Relaxed structures from a DFT study of these cases:
- a Si vacancy with added 2 H near the interface of HfO2 on Si(001)
- a Si vacancy near the interface of HfO2 on Si(001)

They can include metastable forms and reference structures, such as a clean host or a free molecule. Learned potentials proposed many of the starting structures, and made any amorphous part.

A periodic cell (H6Hf39O90Si103, charge +2), relaxed in r2SCAN:
238
Lattice="10.8885 0 0 0 10.8885 0 -0.3885 -0.5417 31.6355" pbc="T T T"
O 1.284 9.313 0.178
O 1.144 4.116 0.298
Si 7.613 8.377 0.39
Si 0.134 10.463 0.392
Si 5.338 10.709 0.418
Si 2.376 3.062 0.533
Si 10.833 5.176 0.642
Si 5.8 4.959 0.718
Si 2.359 8.19 0.687
Si 7.406 3.158 0.75
Si 1.204 1.297 1.673
Si 9.295 9.469 1.7
Si 6.489 1.322 1.863
Si 9.263 4.015 1.925
Si 3.937 4.098 1.928
Si 6.657 6.783 1.896
Si 3.894 9.489 1.865
Si 1.101 6.726 1.977
Si 7.971 -0.042 3.117
Si 10.686 2.583 3.138
Si 2.508 -0.009 3.171
Si 5.237 8.106 3.225
Si 10.584 8.133 3.203
Si 5.158 2.643 3.29
Si 2.543 5.417 3.277
Si 8.002 5.45 3.299
Si 9.301 1.295 4.535
Si 1.131 4 4.53
Si 1.102 9.514 4.519
Si 6.61 9.498 4.53
Si 3.798 1.307 4.631
Si 6.564 4.052 4.571
Si 3.858 6.795 4.619
Si 9.32 6.796 4.656
Si 5.233 -0.05 5.912
Si 10.637 -0.053 5.931
Si 7.94 2.667 5.903
Si 10.693 5.376 5.93
Si 2.462 8.153 5.917
Si 2.44 2.672 5.977
Si 5.207 5.397 5.959
Si 7.923 8.144 5.968
Si 1.047 1.329 7.322
Si 6.569 1.323 7.285
Si 3.825 4.038 7.306
Si 9.276 4.043 7.259
Si 1.128 6.768 7.288
Si 6.556 6.774 7.307
Si 3.838 9.509 7.252
Si 9.276 9.504 7.322
Si 2.477 -0.034 8.617
Si 7.935 5.385 8.649
Si 5.182 8.151 8.635
Si 7.91 -0.029 8.701
Si 5.203 2.67 8.666
Si 10.554 2.685 8.697
Si 2.474 5.4 8.672
Si 10.639 8.113 8.661
Si 3.804 1.315 9.999
Si 1.056 4.049 9.998
Si 6.562 4.045 10.017
Si 9.271 6.748 10.017
Si 3.842 6.795 9.981
Si 1.123 9.507 9.969
Si 6.523 9.495 10.031
Si 9.171 1.365 10.123
Si 10.684 0.005 11.337
Si 2.429 2.683 11.338
Si 5.236 5.458 11.329
Si 2.457 8.115 11.338
Si 5.119 -0.065 11.415
Si 10.613 5.383 11.419
Si 7.883 8.088 11.372
Si 7.735 2.689 11.581
Si 3.783 4.136 12.563
Si 9.307 9.494 12.572
Si 1.149 6.757 12.707
Si 3.793 9.411 12.745
Si 1.15 1.319 12.772
Si 9.265 4.028 12.818
Si 6.577 6.718 12.809
Si 6.208 1.309 12.964
H 4.641 3.242 13.386
Si 7.937 0.012 13.842
Si 10.68 8.195 13.969
Si 2.573 -0.023 14.149
Si 2.593 5.443 14.085
Si 5.176 8.069 14.149
Si -0.162 2.714 14.169
Si 7.991 5.411 14.246
H 5.712 3.526 14.879
Si 4.259 1.274 15.21
Si 6.703 9.502 15.161
Si 9.212 1.309 15.293
Si 9.509 6.769 15.393
Si 1.153 9.448 15.423
Si 1.327 4.054 15.468
Si 3.909 6.705 15.639
Si 6.707 4.156 15.791
Si 10.338 -0.282 16.548
Si 8.146 8.299 16.507
Si 5.609 -0.04 16.724
Si 3.045 2.892 16.724
Si 0.385 5.851 16.714
Si 2.001 7.637 16.66
Si 7.722 2.292 16.838
Si 5.143 5.231 17.183
O 9.205 9.472 17.184
O 6.657 1.1 17.311
O 6.997 7.61 17.369
O 4.062 3.966 17.503
O 4.988 9.918 17.917
O 10.602 0.432 17.996
O 2.386 2.06 17.954
H 8.476 2.756 18.023
H 2.188 8.051 18.068
O 0.019 5.425 18.214
O 5.645 5.804 18.62
Hf 5.999 7.999 19.11
Hf 9.287 10.241 19.307
Hf 1.079 1.421 19.391
O 7.77 8.988 19.4
O 1.715 10.307 19.505
O 3.928 7.918 19.585
O -0.229 2.862 19.734
Hf 3.713 10.035 19.684
O 8.616 6.153 19.836
O 8.146 0.907 19.869
O 4.438 1.077 19.933
O 6.08 3.062 20.007
Hf 10.163 4.867 19.975
Hf 4.082 3.186 20.302
O 10.175 8.749 20.286
O 2.585 4.565 20.462
Hf 6.905 4.955 20.507
O 5.536 9.7 20.591
O 10.561 0.401 20.741
O 8.588 3.781 20.69
Hf 6.33 0.823 20.793
O 6.577 7.138 20.793
O 2.185 2.008 20.991
O 4.896 5.061 21.135
Hf 3.376 6.62 21.146
Hf 8.457 7.869 21.178
Hf 9.271 2.002 21.383
O 0.426 5.3 21.52
Hf 0.91 9.597 21.461
O 1.577 7.662 21.581
O 2.994 10.089 21.606
O 7.656 9.931 21.875
O 7.359 1.925 22.183
O 4.162 2.848 22.288
Hf 1.71 3.821 22.259
O 4.455 7.678 22.335
O 9.197 6.353 22.398
O -0.159 2.836 22.531
O 6.982 4.921 22.537
O 5.293 0.424 22.647
Hf 3.251 0.849 22.756
O 10.221 8.751 22.824
Hf 5.749 9.096 22.774
O 3.078 5.429 22.936
Hf 0.215 6.782 22.997
O 1.131 -0.23 23.242
O 7.49 7.989 23.246
Hf 5.081 4.538 23.273
O 9.302 0.779 23.366
O 2.092 2.272 23.644
Hf 8.672 9.781 23.722
O 0.901 5.051 24.049
Hf 7.904 6.032 24.026
Hf 0.269 1.493 24.079
Hf 6.814 1.5 24.097
O 1.677 7.736 24.346
O 3.343 -0.264 24.488
O 6.08 3.275 24.464
O 5.786 6.02 24.513
O 6.737 10.365 24.451
O 9.978 6.674 24.831
O 5.024 8.6 24.753
Hf 2.656 5.996 24.952
O 3.721 4.248 25.096
O 8.597 4.44 25.21
Hf 1.698 9.578 25.276
O 0.307 2.871 25.535
O 5.14 1.345 25.559
O 8.048 1.52 25.745
O 8.933 9.628 25.701
O 0.768 0.407 25.785
Hf 10.563 4.809 25.763
O 7.697 7.06 25.851
Hf 4.828 10.283 25.896
Hf 5.718 7.263 26.109
Hf 4.419 2.996 26.421
O 1.452 5.662 26.546
O 3.699 6.844 26.486
Hf 9.457 7.776 26.576
O 0.402 8.71 26.749
Hf 7.824 3.301 26.819
O 3.098 9.493 26.785
O 5.964 4.206 26.913
O 6.272 9.206 27.052
Hf 8.055 -0.128 27.299
O 2.545 2.704 27.344
O 9.803 3.382 27.344
Hf 0.514 1.834 27.357
O 9.935 5.994 27.506
O 4.533 0.337 27.927
O 9.859 0.501 27.862
O 7.114 1.703 27.983
Hf 2.366 6.678 28.119
O 6.16 6.739 28.117
O 8.934 8.904 28.213
O 1.469 0.23 28.553
O 7.86 4.322 28.737
O 3.708 5.302 28.679
Hf -0.032 9.728 28.691
O 4.764 2.958 28.781
Hf 3.16 9.943 28.804
Hf 5.896 4.897 28.886
Hf 10.113 4.624 29.009
O 1.685 8.476 29.02
O 0.562 2.985 29.086
O 6.978 -0.433 29.196
Hf 2.538 3.635 29.153
O 1.231 5.377 29.187
O 4.425 8.462 29.246
Hf 6.402 8.491 29.167
Hf 5.677 1.172 29.266
O 7.484 7.354 30.508
O 10.209 10.244 30.515
O 4.435 -0.019 30.643
O 2.772 2.445 30.754
O 5.358 4.857 30.805
H 7.24 2.266 30.912
O 9.761 5.115 30.907
H 2.624 6.96 31.177
O 6.08 9.025 31.608

A periodic cell (H6Hf39O90Si103, charge +2), relaxed in r2SCAN:
238
Lattice="10.8885 0 0 0 10.8885 0 -0.3885 -0.5417 31.6355" pbc="T T T"
O 1.349 9.352 0.175
O 1.194 4.144 0.306
Si 7.655 8.394 0.383
Si 0.172 10.474 0.39
Si 5.387 10.731 0.432
Si 2.412 3.073 0.535
Si 10.869 5.19 0.646
Si 7.465 3.175 0.735
Si 5.846 4.967 0.715
Si 2.414 8.217 0.675
Si 1.242 1.311 1.675
Si 9.344 9.476 1.703
Si 6.554 1.346 1.86
Si 9.31 4.025 1.929
Si 3.992 4.102 1.931
Si 6.705 6.796 1.889
Si 3.947 9.504 1.868
Si 1.153 6.749 1.96
Si 8.028 -0.018 3.107
Si 10.736 2.601 3.136
Si 2.565 0.014 3.16
Si 5.292 8.125 3.216
Si 10.644 8.151 3.197
Si 5.227 2.659 3.287
Si 2.594 5.439 3.258
Si 8.056 5.472 3.288
Si 9.364 1.304 4.535
Si 1.199 4.013 4.518
Si 1.171 9.523 4.513
Si 6.674 9.517 4.516
Si 3.875 1.311 4.624
Si 6.641 4.071 4.577
Si 3.922 6.803 4.608
Si 9.39 6.805 4.647
Si 5.3 -0.043 5.904
Si 10.704 -0.038 5.91
Si 2.53 2.697 5.94
Si 8.014 2.684 5.897
Si 5.27 5.418 5.941
Si 10.768 5.396 5.914
Si 2.528 8.163 5.906
Si 7.993 8.173 5.932
Si 1.162 1.326 7.273
Si 6.644 1.33 7.269
Si 3.907 4.052 7.293
Si 9.379 4.056 7.254
Si 1.206 6.773 7.293
Si 6.642 6.8 7.271
Si 3.912 9.498 7.255
Si 9.358 9.503 7.303
Si 2.54 -0.035 8.594
Si 5.278 2.684 8.631
Si 10.718 2.7 8.636
Si 8.025 5.438 8.587
Si 5.257 8.135 8.623
Si 7.986 -0.022 8.656
Si 2.566 5.41 8.668
Si 10.714 8.127 8.651
Si 6.66 4.088 9.926
Si 3.88 1.321 9.96
Si 9.365 1.334 9.998
Si 1.18 4.057 10.021
Si 3.92 6.785 10.012
Si 9.356 6.758 10.01
Si 1.207 9.499 9.978
Si 6.618 9.483 9.998
Si 5.16 -0.069 11.343
Si -0.138 -0.009 11.337
Si 8.037 2.811 11.318
Si 5.36 5.422 11.345
Si 2.533 2.623 11.381
Si 10.72 5.406 11.396
Si 2.557 8.142 11.355
Si 7.945 8.092 11.355
Si 6.713 1.274 12.395
Si 3.818 4.174 12.533
Si 9.363 9.477 12.582
Si 1.243 6.756 12.707
Si 1.176 1.307 12.808
Si 9.376 4.075 12.809
Si 6.637 6.745 12.816
Si 3.859 9.462 12.797
Si 7.976 0.04 13.838
Si 10.691 8.131 13.971
Si 2.664 5.4 14.129
Si 5.213 8.081 14.137
Si 2.499 -0.076 14.199
Si -0.133 2.725 14.171
Si 8.024 5.407 14.216
H 4.799 1.792 14.533
H 5.646 3.624 14.636
Si 6.666 9.58 15.159
Si 9.22 1.339 15.309
Si 9.478 6.779 15.43
Si 1.087 9.404 15.441
Si 1.306 4.081 15.513
Si 3.904 1.202 15.586
Si 6.628 4.142 15.649
Si 3.924 6.743 15.647
Si 8.097 8.34 16.456
Si 10.303 -0.281 16.566
Si 0.342 5.859 16.729
Si 1.979 7.621 16.669
Si 5.523 -0.051 16.769
Si 7.623 2.3 16.764
Si 2.926 2.959 16.868
Si 5.147 5.247 17.136
O 9.158 9.493 17.191
O 6.58 1.12 17.288
O 6.952 7.642 17.324
O 4.046 4.023 17.494
H 8.317 2.865 17.947
O 10.581 0.43 18.013
O 5.004 9.857 17.974
H 2.191 8.041 18.07
O 2.344 2.289 18.228
O -0.011 5.396 18.224
O 5.69 5.785 18.573
Hf 5.97 7.995 19.075
Hf 9.232 10.232 19.32
O 7.726 8.973 19.398
Hf 1.008 1.404 19.469
O 1.67 10.294 19.531
O 3.899 7.885 19.587
Hf 3.668 9.994 19.726
O 10.578 2.838 19.776
O 8.572 6.142 19.835
O 8.084 0.901 19.868
O 4.353 1.05 19.927
O 5.993 3.022 20.023
Hf 10.11 4.855 19.984
Hf 3.975 3.158 20.268
O 10.125 8.738 20.294
O 2.502 4.544 20.488
Hf 6.841 4.948 20.482
O 5.494 9.701 20.62
O 8.517 3.774 20.683
O 10.491 0.377 20.778
Hf 6.259 0.858 20.785
O 6.527 7.128 20.777
O 2.107 1.967 21.066
O 4.828 5.049 21.091
Hf 3.334 6.605 21.151
Hf 8.401 7.852 21.18
Hf 9.211 2 21.394
O 0.36 5.279 21.54
Hf 0.856 9.573 21.482
O 1.525 7.643 21.583
O 2.946 10.066 21.639
O 7.634 9.904 21.874
O 7.304 1.929 22.184
O 4.083 2.851 22.273
Hf 1.659 3.808 22.292
O 4.414 7.665 22.338
O 9.144 6.341 22.407
O 6.916 4.926 22.518
O 5.246 0.436 22.65
O -0.218 2.822 22.557
Hf 3.202 0.851 22.768
O 10.181 8.733 22.836
Hf 5.707 9.093 22.762
O 3.038 5.423 22.941
Hf 0.165 6.765 23.004
O 1.074 -0.252 23.269
Hf 5.029 4.524 23.254
O 7.436 7.971 23.251
O 9.231 0.774 23.389
O 2.042 2.256 23.682
Hf 8.628 9.763 23.722
Hf 7.849 6.015 24.024
Hf 0.213 1.477 24.097
Hf 6.786 1.489 24.099
O 0.864 5.038 24.059
O 6.02 3.258 24.441
O 1.635 7.727 24.35
O 6.692 10.355 24.442
O 3.3 -0.263 24.504
O 5.735 6.003 24.515
O 9.936 6.661 24.837
O 4.978 8.591 24.755
Hf 2.621 5.99 24.952
O 3.676 4.238 25.095
O 8.555 4.424 25.21
Hf 1.66 9.572 25.275
O 0.258 2.859 25.547
O 5.122 1.335 25.572
O 8.893 9.619 25.705
O 0.73 0.396 25.803
O 8.011 1.516 25.758
Hf 10.52 4.799 25.767
O 7.655 7.044 25.852
Hf 4.798 10.275 25.894
Hf 5.677 7.255 26.103
Hf 4.389 2.991 26.412
O 1.413 5.648 26.545
O 3.661 6.83 26.493
Hf 9.412 7.769 26.575
Hf 7.795 3.298 26.833
O 0.364 8.696 26.755
O 3.069 9.475 26.791
O 5.935 4.203 26.903
O 6.245 9.205 27.049
Hf 8.023 -0.122 27.3
O 2.512 2.699 27.345
Hf 0.485 1.827 27.367
O 9.772 3.378 27.359
O 9.899 5.988 27.51
O 4.499 0.336 27.931
O 9.829 0.494 27.872
O 7.094 1.712 27.999
Hf 2.315 6.663 28.112
O 6.118 6.743 28.119
O 8.896 8.896 28.219
O 1.442 0.219 28.56
O 7.827 4.332 28.742
O 3.67 5.305 28.692
Hf -0.06 9.718 28.684
O 4.733 2.963 28.771
Hf 3.134 9.927 28.793
Hf 5.859 4.899 28.876
Hf 10.081 4.621 29.015
O 1.664 8.46 29.015
O 0.533 2.977 29.1
O 6.956 -0.423 29.188
Hf 2.51 3.63 29.151
O 1.193 5.368 29.189
Hf 6.407 8.496 29.162
Hf 5.642 1.174 29.264
O 4.436 8.503 29.293
O 7.509 7.369 30.502
O 10.209 10.229 30.521
O 4.467 0.02 30.681
O 2.786 2.442 30.748
O 5.365 4.864 30.805
H 7.304 2.283 30.902
O 9.764 5.111 30.922
H 2.675 6.99 31.161
O 6.128 9.049 31.623

A periodic cell (H6Hf39O90Si103, charge +2), relaxed in r2SCAN:
238
Lattice="10.8885 0 0 0 10.8885 0 -0.3885 -0.5417 31.6355" pbc="T T T"
O 6.601 9.635 0.061
O 1.414 9.36 0.179
O 1.23 4.144 0.323
Si 7.702 8.407 0.392
Si 0.217 10.459 0.388
Si 2.439 3.061 0.542
Si 5.5 10.79 0.513
Si 0.016 5.192 0.65
Si 5.899 4.952 0.719
Si 2.486 8.229 0.674
Si 7.533 3.171 0.763
Si 1.276 1.302 1.697
Si 9.405 9.464 1.732
Si 4.045 4.084 1.934
Si 6.753 6.79 1.896
Si 4.013 9.522 1.881
Si 6.654 1.366 1.951
Si 9.363 4.029 1.964
Si 1.218 6.752 1.958
Si 2.611 0.005 3.176
Si 8.108 -0.031 3.155
Si 10.787 2.598 3.161
Si 5.345 8.123 3.225
Si 10.709 8.139 3.209
Si 5.276 2.662 3.322
Si 2.65 5.427 3.257
Si 8.104 5.477 3.308
Si 1.249 4.016 4.535
Si 1.219 9.522 4.536
Si 6.72 9.514 4.541
Si 3.913 1.317 4.641
Si 9.422 1.308 4.574
Si 6.679 4.08 4.601
Si 3.97 6.801 4.617
Si 9.432 6.813 4.666
Si 5.337 -0.047 5.918
Si 10.757 -0.046 5.938
Si 8.055 2.684 5.916
Si 10.814 5.393 5.923
Si 2.573 8.15 5.916
Si 2.573 2.692 5.966
Si 5.317 5.422 5.964
Si 8.04 8.171 5.956
Si 1.191 1.338 7.297
Si 6.669 1.338 7.283
Si 3.937 4.065 7.312
Si 9.411 4.063 7.261
Si 1.237 6.779 7.305
Si 6.673 6.815 7.294
Si 3.948 9.499 7.264
Si 9.386 9.517 7.327
Si 2.565 -0.055 8.6
Si 5.309 2.69 8.649
Si 8.072 5.445 8.595
Si 5.288 8.141 8.645
Si 8.013 -0.017 8.676
Si 10.743 2.703 8.656
Si 2.59 5.417 8.684
Si 10.745 8.128 8.663
Si 6.697 4.116 9.924
Si 3.879 1.318 9.95
Si 9.363 1.366 10.019
Si 1.204 4.058 10.032
Si 3.95 6.791 10.024
Si 9.381 6.775 10.029
Si 1.218 9.504 9.999
Si 6.618 9.517 10.023
Si -0.132 0.006 11.344
Si 8.008 2.781 11.338
Si 5.347 5.398 11.337
Si 5.208 -0.012 11.359
Si 2.578 2.653 11.372
Si 10.746 5.405 11.407
Si 2.581 8.141 11.368
Si 7.957 8.107 11.361
Si 6.346 1.662 12.547
Si 4.168 3.843 12.622
Si 9.295 9.569 12.598
Si 1.308 6.714 12.723
Si 1.197 1.339 12.789
Si 9.363 4.078 12.795
Si 6.628 6.742 12.79
Si 3.873 9.506 12.781
Si 7.813 0.208 13.775
Si 10.692 8.154 13.933
Si 2.812 5.255 14.071
Si 5.22 8.091 14.125
Si 2.508 -0.054 14.201
Si -0.13 2.73 14.171
Si 8.018 5.408 14.211
H 4.818 1.804 14.682
H 5.665 3.594 14.784
Si 6.652 9.629 15.13
Si 9.188 1.345 15.28
Si 9.476 6.8 15.392
Si 1.089 9.412 15.417
Si 1.339 4.088 15.493
Si 3.937 6.708 15.604
Si 3.874 1.194 15.665
Si 6.676 4.159 15.725
Si 8.091 8.363 16.423
Si 10.293 -0.274 16.534
Si 1.993 7.614 16.618
Si 0.344 5.871 16.69
Si 5.522 -0.057 16.793
Si 7.654 2.293 16.81
Si 2.924 2.985 16.914
Si 5.165 5.269 17.149
O 9.15 9.503 17.176
O 6.585 1.116 17.305
O 6.943 7.68 17.3
O 4.06 4.048 17.528
O 10.574 0.445 17.984
H 8.364 2.8 18.007
H 2.236 8.029 18.016
O 5.019 9.842 18.003
O -0.028 5.394 18.183
O 2.371 2.36 18.315
O 5.698 5.82 18.59
Hf 5.961 8.003 19.06
Hf 9.22 10.235 19.291
O 7.713 8.98 19.398
Hf 0.986 1.401 19.456
O 1.65 10.292 19.516
O 3.881 7.881 19.585
Hf 3.645 9.981 19.72
O 10.557 2.837 19.766
O 8.555 6.155 19.824
O 8.064 0.89 19.864
O 4.324 1.042 19.931
Hf 10.088 4.858 19.942
O 5.96 3.026 20.006
Hf 3.937 3.155 20.219
O 10.111 8.741 20.268
O 2.468 4.543 20.48
Hf 6.813 4.959 20.465
O 8.49 3.779 20.646
O 5.467 9.7 20.628
O 10.47 0.378 20.765
Hf 6.234 0.859 20.773
O 6.511 7.147 20.788
O 2.07 1.955 21.066
O 4.798 5.051 21.069
Hf 3.305 6.595 21.131
Hf 8.389 7.857 21.171
Hf 9.185 2.009 21.367
O 0.32 5.268 21.518
Hf 0.827 9.565 21.463
O 1.49 7.635 21.57
O 2.913 10.065 21.633
O 7.598 9.9 21.881
O 7.281 1.939 22.161
O 4.05 2.851 22.244
Hf 1.628 3.797 22.27
O 4.377 7.654 22.328
O 9.106 6.331 22.401
O -0.249 2.813 22.548
O 6.883 4.925 22.501
O 5.23 0.444 22.644
Hf 3.19 0.861 22.74
Hf 5.682 9.073 22.739
O 10.132 8.717 22.806
O 3.006 5.41 22.926
Hf 0.127 6.749 22.984
Hf 4.998 4.511 23.229
O 1.023 -0.29 23.275
O 7.408 7.968 23.263
O 9.189 0.771 23.385
O 2.012 2.24 23.668
Hf 8.597 9.755 23.711
O 0.827 5.025 24.039
Hf 7.806 6.007 24.012
Hf 0.181 1.464 24.079
Hf 6.768 1.489 24.074
O 1.6 7.707 24.334
O 6.007 3.256 24.415
O 3.274 -0.265 24.482
O 5.692 5.993 24.502
O 6.648 10.355 24.453
O 4.948 8.572 24.739
O 9.899 6.65 24.825
Hf 2.589 5.968 24.928
O 3.642 4.215 25.079
O 8.52 4.412 25.19
Hf 1.625 9.566 25.222
O 0.217 2.843 25.531
O 5.096 1.342 25.559
O 7.983 1.512 25.748
Hf 10.478 4.782 25.746
O 8.852 9.603 25.696
O 0.705 0.386 25.793
Hf 4.797 10.271 25.848
O 7.612 7.011 25.865
Hf 5.633 7.24 26.096
Hf 4.347 2.979 26.41
O 1.375 5.605 26.519
O 3.62 6.795 26.489
Hf 9.376 7.753 26.558
O 0.327 8.69 26.728
O 3.056 9.43 26.734
Hf 7.752 3.297 26.815
O 5.891 4.206 26.888
O 6.206 9.193 27.039
Hf 7.99 -0.114 27.278
Hf 0.447 1.815 27.349
O 2.467 2.685 27.338
O 9.732 3.364 27.346
O 9.876 5.975 27.501
O 4.458 0.33 27.916
O 9.801 0.473 27.866
O 7.078 1.723 27.991
Hf 2.242 6.609 28.083
O 6.037 6.754 28.137
O 8.866 8.875 28.211
O 1.411 0.193 28.539
O 7.791 4.345 28.726
O 3.619 5.292 28.713
Hf -0.1 9.694 28.66
Hf 3.081 9.884 28.679
O 4.692 2.959 28.751
Hf 5.811 4.893 28.865
Hf 10.028 4.598 29.006
O 1.637 8.412 28.97
O 0.487 2.946 29.098
Hf 2.464 3.601 29.149
O 6.95 -0.416 29.152
Hf 5.609 1.167 29.248
O 1.141 5.331 29.183
Hf 6.408 8.51 29.154
O 4.461 8.638 29.396
O 7.517 7.39 30.504
O 10.224 10.187 30.525
O 2.773 2.417 30.74
O 4.645 0.186 30.823
O 5.389 4.837 30.809
H 7.383 2.254 30.944
O 9.766 5.078 30.934
H 2.737 7.003 31.155

A periodic cell (H6Hf39O90Si103, charge +2), relaxed in r2SCAN:
238
Lattice="10.8885 0 0 0 10.8885 0 -0.3885 -0.5417 31.6355" pbc="T T T"
O 1.332 9.338 0.167
O 1.185 4.13 0.292
Si 7.645 8.378 0.377
Si 0.164 10.468 0.391
Si 5.37 10.709 0.418
Si 2.407 3.064 0.528
Si 10.866 5.18 0.643
Si 7.453 3.168 0.725
Si 5.835 4.96 0.713
Si 2.401 8.205 0.667
Si 1.238 1.302 1.67
Si 9.331 9.469 1.689
Si 6.54 1.33 1.835
Si 9.301 4.015 1.919
Si 3.979 4.095 1.92
Si 6.697 6.785 1.887
Si 3.934 9.491 1.861
Si 1.146 6.738 1.954
Si 8.014 -0.029 3.095
Si 10.729 2.592 3.128
Si 2.555 0.001 3.156
Si 5.281 8.112 3.211
Si 10.632 8.141 3.183
Si 5.216 2.643 3.267
Si 2.587 5.43 3.254
Si 8.049 5.459 3.282
Si 9.348 1.298 4.519
Si 1.186 4.01 4.509
Si 1.154 9.515 4.498
Si 6.659 9.511 4.507
Si 3.866 1.308 4.61
Si 6.617 4.056 4.553
Si 3.906 6.797 4.602
Si 9.377 6.801 4.634
Si 5.283 -0.053 5.898
Si 10.693 -0.045 5.896
Si 2.517 2.689 5.931
Si 7.994 2.678 5.879
Si 5.26 5.406 5.929
Si 10.754 5.394 5.904
Si 2.511 8.157 5.896
Si 7.981 8.164 5.922
Si 9.345 4.056 7.226
Si 3.892 9.496 7.243
Si 1.144 1.326 7.257
Si 6.626 1.327 7.259
Si 3.886 4.053 7.286
Si 1.188 6.775 7.281
Si 6.623 6.793 7.257
Si 9.343 9.501 7.288
Si 2.523 -0.036 8.584
Si 7.976 -0.031 8.649
Si 5.264 2.682 8.626
Si 10.682 2.705 8.601
Si 8.008 5.437 8.582
Si 5.234 8.123 8.61
Si 10.699 8.127 8.646
Si 2.542 5.415 8.66
Si 3.847 1.328 9.948
Si 6.639 4.096 9.924
Si 9.355 1.335 9.979
Si 1.127 4.055 9.979
Si 3.918 6.774 10.008
Si 9.337 6.762 10.005
Si 1.194 9.501 9.97
Si 6.601 9.467 9.979
Si 5.155 -0.068 11.315
Si 10.735 -0.008 11.336
Si 2.475 2.669 11.313
Si 8.028 2.812 11.309
Si 5.306 5.401 11.348
Si 2.547 8.143 11.342
Si 10.703 5.411 11.388
Si 7.924 8.084 11.363
Si 6.738 1.235 12.36
Si 3.883 4.014 12.59
Si 9.349 9.479 12.582
Si 1.25 6.748 12.704
Si 1.169 1.339 12.772
Si 9.366 4.072 12.806
Si 6.617 6.713 12.808
Si 3.88 9.448 12.773
H 4.691 2.978 13.339
Si 7.973 0.052 13.863
Si 10.71 8.142 13.962
Si 2.538 -0.034 14.137
Si 2.68 5.383 14.087
Si 5.219 8.072 14.138
Si -0.129 2.732 14.173
Si 8.007 5.387 14.222
H 5.692 3.402 14.905
Si 6.673 9.572 15.166
Si 9.241 1.338 15.322
Si 9.485 6.779 15.416
Si 1.133 9.42 15.438
Si 1.315 4.105 15.499
Si 3.936 6.714 15.627
Si 3.779 1.101 15.744
Si 6.694 4.115 15.754
Si 8.117 8.335 16.462
Si 10.335 -0.282 16.57
Si 0.35 5.873 16.729
Si 2.01 7.62 16.658
Si 5.568 -0.062 16.792
Si 7.699 2.289 16.852
Si 2.905 3.006 16.888
Si 5.167 5.253 17.154
O 9.189 9.486 17.188
O 6.599 1.123 17.305
O 6.981 7.63 17.337
O 4.058 4.031 17.497
O 10.605 0.428 18.019
H 8.437 2.746 18.049
O 5.045 9.847 17.993
H 2.228 8.047 18.056
O 2.35 2.313 18.245
O 0.001 5.404 18.224
O 5.684 5.801 18.595
Hf 5.989 7.99 19.085
Hf 9.253 10.229 19.325
O 7.746 8.973 19.403
Hf 1.022 1.403 19.487
O 1.689 10.294 19.538
O 3.914 7.887 19.598
Hf 3.685 9.991 19.741
O 10.595 2.84 19.783
O 8.586 6.141 19.842
O 8.103 0.894 19.88
O 4.376 1.048 19.93
O 6.014 3.029 20.024
Hf 10.126 4.857 19.989
Hf 4 3.157 20.289
O 10.144 8.738 20.301
O 2.522 4.541 20.497
Hf 6.859 4.948 20.5
O 5.512 9.696 20.633
O 8.536 3.774 20.695
O 10.508 0.378 20.785
Hf 6.279 0.844 20.799
O 6.546 7.13 20.792
O 2.127 1.965 21.076
O 4.847 5.047 21.11
Hf 3.351 6.603 21.162
Hf 8.418 7.856 21.192
Hf 9.225 1.999 21.406
O 0.377 5.281 21.544
Hf 0.873 9.572 21.492
O 1.542 7.643 21.592
O 2.964 10.064 21.648
O 7.65 9.906 21.881
O 7.317 1.926 22.193
O 4.107 2.845 22.287
Hf 1.673 3.811 22.301
O 4.43 7.662 22.349
O 9.161 6.342 22.412
O 6.935 4.922 22.532
O -0.202 2.824 22.563
O 5.26 0.43 22.66
Hf 3.215 0.848 22.784
O 10.198 8.735 22.842
Hf 5.724 9.091 22.777
O 3.051 5.422 22.95
Hf 0.18 6.766 23.012
O 1.093 -0.245 23.27
Hf 5.045 4.525 23.27
O 7.456 7.973 23.26
O 9.25 0.775 23.392
O 2.058 2.261 23.69
Hf 8.644 9.766 23.732
Hf 7.868 6.016 24.034
Hf 0.229 1.479 24.105
Hf 6.795 1.487 24.111
O 0.877 5.039 24.065
O 1.649 7.728 24.357
O 6.711 10.353 24.448
O 3.311 -0.264 24.514
O 6.035 3.259 24.456
O 5.754 6.006 24.522
O 9.951 6.662 24.843
O 4.992 8.595 24.763
Hf 2.634 5.992 24.964
O 3.693 4.242 25.105
O 8.571 4.425 25.218
Hf 1.672 9.57 25.29
O 5.131 1.333 25.578
O 0.274 2.861 25.553
O 8.908 9.62 25.713
O 0.74 0.396 25.807
O 8.024 1.514 25.764
Hf 10.536 4.801 25.776
O 7.671 7.048 25.857
Hf 4.803 10.274 25.91
Hf 5.693 7.257 26.112
Hf 4.404 2.991 26.422
O 3.676 6.837 26.497
O 1.428 5.656 26.556
Hf 9.427 7.769 26.586
Hf 7.809 3.295 26.839
O 0.377 8.696 26.761
O 3.076 9.481 26.803
O 5.95 4.202 26.91
O 6.255 9.204 27.058
Hf 8.034 -0.128 27.311
O 2.527 2.699 27.349
Hf 0.497 1.828 27.374
O 9.786 3.379 27.363
O 9.911 5.989 27.516
O 4.511 0.333 27.939
O 9.839 0.497 27.877
O 7.101 1.705 28.002
Hf 2.341 6.674 28.126
O 6.138 6.739 28.12
O 8.911 8.899 28.225
O 1.452 0.223 28.564
O 7.841 4.325 28.747
O 3.689 5.302 28.689
Hf -0.049 9.721 28.693
O 4.748 2.96 28.775
Hf 3.144 9.934 28.817
Hf 5.877 4.897 28.883
Hf 10.099 4.623 29.021
O 1.668 8.468 29.026
O 0.548 2.981 29.101
O 6.96 -0.43 29.199
Hf 2.524 3.632 29.154
O 1.211 5.374 29.195
Hf 6.398 8.49 29.172
Hf 5.654 1.172 29.273
O 4.421 8.467 29.266
O 7.505 7.352 30.496
O 10.209 10.239 30.521
O 4.441 -0.017 30.656
O 2.79 2.434 30.744
O 5.362 4.864 30.804
H 7.29 2.288 30.887
O 9.765 5.114 30.921
H 2.669 6.985 31.153
O 6.108 9.023 31.598
